an adlayer of dmbd on Al/Ru-terminated RuAl(110) (1.77 nm² cell, dmbd: 2,3-dimethylbutadiene) was studied in rev-vdW-DF2 (remark: not checked against measurements; at best metastable in rev-vdW-DF2; a forced packing, past saturation), where its average adsorption energy per adsorbate at a coverage of 4.5 nm⁻² (negative if bound) equals -0.23 eV.
H diffusion along the Σ17 (410)[001] symmetric tilt grain boundary in fcc Cu was studied in DFT (PBEsol) (remark: the same calculation in r2SCAN missed its lab check), where its E_a along [001], with any defect formation energy included equals 0.20 eV, its E_a along [1-40], with any defect formation energy included equals 0.57 eV, its activation energy difference relative to bulk diffusion, along the easiest direction equals -0.21 eV and its activation energy of the triple product sδD_gb minus that of bulk diffusion (easiest direction) equals -0.47 eV.
B_O in C-type lanthanum oxide was studied in r2SCAN with HSE06 band edges (remark: an unsure finite-size correction; such peaks were too low in GaN), where its free-to-bound emission peak (radiative electron capture, initial q = +5) equals 1.69 eV.
Within rev-vdW-DF2, TMIn on the bare TaC(100) surface (coverage 0.78 per nm², intact) (remark: the same calculation in r2SCAN+rVV10 missed its lab check) is found to have an adsorption energy (negative if bound) of -1.27 eV.
Within PBEsol on HSE06 geometries, a B_Si-F_i pair in zinc-blende Si0.5Ge0.5 (an ordered alloy, charge -1, spin 1/2, about C3v symmetry, nucleus: Si with 4 Ge at 2.40 to 2.41 Å, 5.97 Å from the atom with the most spin, mean of 6 alike) (remark: this charge is never the stable one; probably depends on the cell's size) is found to have a N↑ − N↓ in the atom's Voronoi cell of 0.009 electrons.
the reaction Ni(Me-amd)2* → Ni(Me-amd)* + Me-amd* on Al/Ni-terminated NiAl(110) precovered with 21.9 Ni per nm² (1.64 nm² cell, Me-amd: N,N'-dimethylacetamidinate) was studied in rev-vdW-DF2 (remark: DFT didn't follow the whole path), where its d(Ni–N) at the transition state for the bond being cleaved equals 2.01 Å, its imaginary frequency of the transition state (magnitude, rigid slab) equals 59 cm⁻¹ and its Q_ads^TS (Bader, net) equals -0.28 e.
Within r2SCAN on HSE06 geometries, a S_O-Ta_Hf pair in monoclinic hafnium oxide (space group P2_1/c, No. 14) (charge -1, spin 1, on the O site with 3 Hf at a mean 2.08 Å, about C1 symmetry, nucleus: Hf with 6 O at 2.04 to 2.34 Å and 1 S at 2.37 Å, 4.41 Å from the atom with the most spin) is found to have a N↑ − N↓ in the atom's Voronoi cell of 0.030 electrons.
Within ωB97X-D3(BJ), the gas-phase insertion B(CH3)3 + SiF2 → CH3B(CH3)SiF2CH3 is found to have a Hirshfeld charge of the boron atom in the product of 0.11 e and a Hirshfeld charge of the silicon atom in the product of 0.43 e.
A C_O-Sc_Hf pair in ordered Hf0.5Zr0.5O2 (space group Pc, No. 7) (polar orthorhombic phase, Hf and Zr in alternate (001) planes, charge +2, spin 1/2, on the O site with 1 Hf and 2 Zr at a mean 2.11 Å, about C1 symmetry, nucleus: Hf with 7 O at 2.02 to 2.30 Å and 1 C at 2.66 Å, 2.66 Å from the atom with the most spin) was studied in PBEsol on HSE06 geometries (remark: the isotropic part lacks core polarization), where its Hf-177 isotropic HFCC equals 8.72 MHz and its axial part (A∥ − A_iso)/2 of the ¹⁷⁷Hf hyperfine tensor equals 0.45 MHz.
Cl-substituted ZnSe (F-43m, 1.56% Cl occupancy on the Se site, 3.4×10²⁰ cm⁻³) (periodic array of neutral dopants, at the undoped r2SCAN lattice, no spin-orbit coupling) was studied in TASK on r2SCAN geometries (remark: not checked against measurements), where its number of conduction electrons per impurity atom equals 1.
The V_Si–C complex in tetragonal tungsten disilicide (WSi2) (space group I4/mmm, No. 139) (C next to 1 Si and 4 W, including the vacancy's formation, C taken from diamond, removed Si referred to the pure element) was studied in PBEsol on rescaled r2SCAN geometries (remark: not checked against measurements; vacancy energies converge slowly with the cell's size in this crystal), where its solution energy without ZPE correction equals 3.80 eV.
Within DFT (r2SCAN), an In atom (bonded to 6 O; to 5 O without the defect; 2.68 Å from the defect) (the higher in coupling of 2 such) at interstitial H (charge -1; as a hydroxyl; nearest metals Zn at 2.6 Å, Zn at 2.6 Å, In at 2.7 Å, In at 2.7 Å and Zn at 3.0 Å) in indium zinc oxide (amorphous, 1 In per 1 Zn) (remark: such values missed their lab check, which had only other elements; a learned potential made the glass; it may ionize in a larger cell; metals trap two of the electrons, and in HSE06 such forms are almost never as stable as charge +1; includes a lasting rearrangement of the glass) is found to have a ¹¹⁵In NQCC (C_Q) of 288 MHz and an EFG tensor asymmetry of 0.63.
MoO2Br adsorbed on a silicon-terminated Mo3Si(110) slab precovered with 11.8 oxygen atoms per nm² (1.35 nm² cell) was studied in rev-vdW-DF2 (remark: the surface itself rearranges; the layer rearranges into a higher form than its reference, and a lower one may exist; the layer has a lower arrangement that the search missed), where its shortest Mo–Si bond length between adsorbate and surface equals 2.41 Å, its minimum Mo-Mo bond length between adsorbate and surface equals 2.79 Å, its shortest O–Si bond length between adsorbate and surface equals 1.66 Å, its shortest O–Mo bond length between adsorbate and surface equals 2.26 Å, its adsorbate Mo–Br bond length equals 2.44 Å and its longest Mo-O bond length in the adsorbate equals 2.05 Å.
An unsupported 0.35-nm-thick nanosheet with (111) faces, made of cubic purple plague (AuAl2) (space group Fm-3m, No. 225) (3 atomic layers, both faces Al-terminated and cut 0.87 Å above the next Au layer) was studied in DFT (r2SCAN) (remark: not checked against measurements), where its formation energy per atom relative to the parent bulk crystal at 0 K equals 0.627 eV per atom and its effective surface energy γ_eff at 0 K (excess energy per nominal area) equals 0.97 J/m^2.
Within DFT (r2SCAN), an In atom (bonded to 4 O; 3.99 Å from the defect) at an O vacancy (charge +2; the missing O was bonded to 3 In; nearest metals In at 2.3 Å, In at 2.4 Å, In at 3.3 Å, In at 3.4 Å and In at 4.0 Å) in In2O3 in the amorphous phase (remark: such values missed their lab check, which had only other elements; a learned potential made the glass; includes a lasting rearrangement of the glass) is found to have a ¹¹⁵In NQCC (C_Q) of 264 MHz and an EFG tensor asymmetry of 0.83.
Within r2SCAN+rVV10, Hf0.5Zr0.5O2:Lu (Pca2₁, 6.25% cation-site substitution, 1.56% of O sites vacant for charge balance) ((001) film at -2% biaxial strain, one quasi-random Hf15Zr15Lu2O63 cell, uniform polarization reversal with the polar and spacer layers swapping roles) is found to have an average anion displacement relative to the cations of 0.563 Å and an effective charge of an anion over its travel of -2.04 e.
Si on Ga's site with added H near the interface of Al2O3 on Al0.25Ga0.75N(0001) (3.4 Å into the Al0.25Ga0.75N from interface 1, the Ga face, (0001), of Al0.25Ga0.75N against Al2O3) was studied in DFT (r2SCAN) (remark: one site in one model; not checked against measurements), where its E_bind(H) w.r.t. H_i 5.0 Å into Al0.25Ga0.75N, positive if bound, E_F at CBM(Al0.25Ga0.75N) equals 0.49 eV.
The etch step CHF3(g) → CHF2 (on 2 Ru) + F (on 1 Ru) (CHF3 breaking its C-F bond) on bare Ru(0001) (1.01 nm² cell) was studied in transition-state theory on RPBE//r2SCAN+rVV10 (remark: not checked against measurements; a lower path may exist; its electronic state is in doubt), where its log10 of the rate per vacant site in s⁻¹ for barrier crossing from the gas phase, 1 Torr and 25 °C equals -30.8, its log10 of the rate per vacant site in s⁻¹ for barrier crossing from the gas phase, 1 Torr and 250 °C equals -16.3 and its log10 of the rate per vacant site in s⁻¹ for barrier crossing from the gas phase, 1 Torr and 600 °C equals -8.3.
Within DFT (r2SCAN), Cr at the Σ5 (210)[001] symmetric tilt grain boundary in fcc Rh (one solute atom per 0.81 nm²) (remark: this method missed its lab check) is found to have a lowest segregation energy, referenced to a substitutional site in bulk Rh (negative values favour segregation) of -0.09 eV.
Within r2SCAN with half a core hole, an O atom (neighbours Ga at 1.86 Å (which has 4 O), Ga at 1.98 Å (5 O), In at 2.19 Å (6 O)) in a-In–Ga–Zn–O with cation ratio In:Ga:Zn = 2:1:1 (defect-free, quenched sample 6, 1 eV broadening, energy scale calibrated to ZnO's measured peak) (remark: not checked against measurements; a learned potential made the glass) is found to have a maximum cross-section σ_max of the 1st of 4 O K-edge absorption peaks of 1.13 Mb, a cross section at the 2nd of 4 maxima in the O K-edge NEXAFS of 1.16 Mb, an oxygen K-edge X-ray absorption cross section at peak 3 of 4 of 0.77 Mb and an O K-edge XAS intensity at the top of peak 4 of 4 (as a cross section) of 0.49 Mb.
Within DFT (r2SCAN), an In atom (neighbours O at 2.12, 2.13, 2.14, 2.18 and 2.22 Å; nearest metal Ga at 3.15 Å; 2.54 Å from the defect) at interstitial H (charge +1; as a hydroxyl; nearest metals In at 2.5 Å, Zn at 2.5 Å, In at 2.6 Å, In at 2.8 Å and In at 3.0 Å) in a-In–Ga–Zn–O with cation ratio In:Ga:Zn = 4:1:1 (remark: such values missed their lab check, which had only other elements; a learned potential made the glass) is found to have a ¹¹⁵In NQCC (C_Q) of 243 MHz and an EFG tensor asymmetry of 0.36.
The etch step (*N)2Si(OH)2 + H2O(g) + H2O(g) → (*N)Si(OH)3 + *NH + H2O(g) (H2O breaking the Si-N back bond, with a second H2O as the proton's relay; once the site has reacted with 1 H2O; the site also has a dative bond to *NH2) on β-Si3N4(0001) with 6.0 OH and 6.0 NH per nm² (1.50 nm² cell) was studied in r2SCAN+rVV10 (remark: one edge is a state of the slab's back; the surface is metastable, as it has a lower form), where its vacuum-referenced highest occupied eigenvalue of the slab prior to the step equals -6.43 eV and its energy of the lowest unoccupied state of the initial slab, referenced to vacuum equals -1.81 eV.
a bilayer of ZrSSe (S-Zr-Se from the bottom) on ZrSSe (Se-Zr-S from the bottom) in AcB AcB stacking (sites lettered from the bottom, anions in capitals) was studied in DFT (LDA) (remark: not checked against measurements), where its energy relative to the AcB CbA stacking equals -37.79 meV per unit cell, its perpendicular distance between facing atomic planes of neighbouring layers equals 2.782 Å, its rigid-layer shear mode frequency equals 18.6 cm⁻¹ and its rigid-layer breathing mode frequency equals 40.1 cm⁻¹.
Within rev-vdW-DF2//r2SCAN+rVV10, the ligand transfer F* + SiCl2(CH3)2 → Cl* + SiFCl(CH3)2, which hands Cl to a top Al atom (originally bonded to 2 O and 2 F) on fluorinated α-Al2O3(0001), with 10.2 F per nm² (1.37 nm² cell) (remark: r2SCAN+rVV10 missed its lab check on barriers; a more strongly bound state lies off this path; the starting site has a lower form) is found to have an overall barrier including desorption (largest rise from any state to a later one) of 0.50 eV.
Within optB88-vdW//rev-vdW-DF2, CH3CH2NH2 adsorbed on Co/Si-terminated CoSi2(110) (remark: the same calculation in rev-vdW-DF2 missed its lab check) is found to have an adsorption energy E_ads (negative = bound) of -1.31 eV and a formation energy w.r.t. CH4(g) + NH3(g) + H2(g) of 0.27 eV.
Within ωB97M-V//ωB97X-D3(BJ), the gas-phase dissociation Mn(OH)(hfac)⁻ → Mn(hfac) + OH⁻ (hfac: hexafluoroacetylacetonato) (remark: not checked against measurements; spin-contaminated) is found to have a D(0 K) of 4.72 eV.
Hf(CH3)(ads) → Hf(ads) + CH3(ads) on HfSi(210) (b < c < a), Si termination was studied in rev-vdW-DF2 (remark: this method puts whole depositions too far uphill), where its ΔE_rxn (species adsorbed separately) equals 1.05 eV.
Cl diffusion along the coincidence interface of Cu(111) with Ta-terminated rock-salt TaN(111) (matched at 13:9 surface cells, rotated by 13.9°, TaN strained by -2.3% and -2.3%) was studied in DFT (r2SCAN) (remark: this method missed its lab check; an idealized interface), where its energy of Cl in the substitutional position above its ground-state configuration there equals 0.54 eV and its excess energy of the Cl_Cu–V_Cu defect complex over the most favorable Cl state there equals 0.00 eV.
Within DFT (r2SCAN), an O atom (bonded to 2 In and 1 Ga; 3.13 Å from the defect) at an O vacancy (charge 0; the missing O was bonded to 3 In and 1 Ga; nearest metals Ga at 1.8 Å, In at 2.0 Å, In at 2.0 Å, In at 2.8 Å and In at 3.6 Å) in amorphous In-Ga oxide (In:Ga = 1:2) (remark: not checked against measurements; a learned potential made the glass; with the core hole its sign may differ) is found to have an O 1s XPS binding energy shift (initial-state approximation) referenced to the mean of all O sites in the defect-free film of -0.11 eV and an initial-state chemical shift of the O 1s XPS binding energy from the same atom's defect-free value of 0.02 eV.
The etch step (*O)SiF(CH3)2 + HF(g) → *OH + SiF2(CH3)2(g) (HF breaking the last Si-O back bond) on OH-terminated SiO2(101) (α-cristobalite, single silanols, 4.9 OH nm⁻²) (1.63 nm² cell) was studied in RPBE//r2SCAN+rVV10 (remark: not checked against measurements), where its energy of adsorption before reaction (negative = favourable) equals -0.22 eV, its overall reaction energy (isolated reactants to isolated products) equals -0.36 eV, its energy of reaction from infinitely separated reactants to surface-bound products prior to desorption equals -0.28 eV and its energy required to desorb the volatile reaction product equals -0.08 eV.
Within ωB97M-V/SMD//B3LYP-D4 with no outer waters and a literature proton hydration energy, the aqueous equilibrium [Y(NH2OH)(H2O)7]³⁺ ⇌ [Y(NH2O)(H2O)6]²⁺ + H2O + H⁺ (ligand, in any protonation state: hydroxylamine) (remark: this method missed its lab check; the method's mean absolute error on like measurements is 4.1 log units) is found to have a dissociation constant (pKa, 25 °C) of 4.2 and a standard Gibbs free energy change for the reaction at 25 °C of 23.9 kJ mol⁻¹.
NH2NH adsorbed on Mo(110) with a precoverage of 1.7 C6H6 nm⁻² (1.75 nm² cell) was studied in RPBE//rev-vdW-DF2 (remark: the same calculation in rev-vdW-DF2 missed its lab check on clean surfaces; the clean surface's cell may differ in width), where its change in adsorption energy relative to the clean surface (positive = weaker binding) equals 0.42 eV.